zinc-blende SiGe, Ni-for-Si substitution, an ordered alloy, charge +1, spin 1/2, about C3v symmetry, nucleus: Si with 4 Ge at 2.39 to 2.41 Å, 3.94 Å from the atom with the most spin, mean of 3 alike
functional: HSE06
remark: sensitive to the k-mesh; the isotropic part lacks core polarization
isotropic part of the ²⁹Si hyperfine tensor: -18.5 MHz
anisotropic part b of the silicon-29 hyperfine interaction (where A∥ = a + 2b): -4.70 MHz

Ge on Hf's site near the interface of amorphous HfO2 on amorphous SiO2, 0.1 Å into the amorphous HfO2 from interface 2, at a site bonded to 7 O
functional: HSE06
remark: one site in one model; a metastable level; this method missed its lab check; includes rebonding
ε_vert(0→-1) − E_VBM(a-HfO2): 5.81 eV
structural relaxation energy after vertical charging, q = 0 to q = -1: 2.21 eV
ε_vert(-1→0) − E_VBM(a-HfO2): 1.39 eV
structural relaxation energy after vertical charging, q = -1 to q = 0: 2.21 eV
1D configuration coordinate offset ΔQ, charge states 0/-1: 6.5 amu^½ Å

fluorinated β-Ga2O3(010), with 11.6 F per nm², reaction Ga* + 3 F* + 3 Hacnac(g) → Ga vacancy + Ga(acnac)3(g) + 3 HF(g) (acnac = 4-iminopent-2-en-2-olate) at a top Ga atom (originally bonded to 3 F and 2 O), 1.37 nm² cell
functional: rev-vdW-DF2//r2SCAN+rVV10
remark: r2SCAN+rVV10 missed its lab check on which materials etch; the surface is metastable, as it has a lower form
overall reaction energy per removed atom: 3.47 eV

sapphire (Al2O3), Ge-O pair (Ge_Al–O_i), lowest-energy configuration for each charge state
functional: HSE06
remark: the pair may not be bound; it may have changed its form; not checked against measurements
thermodynamic transition level ε(+1/-1) relative to the valence band maximum under -2% biaxial strain in the (001) plane: 3.821 eV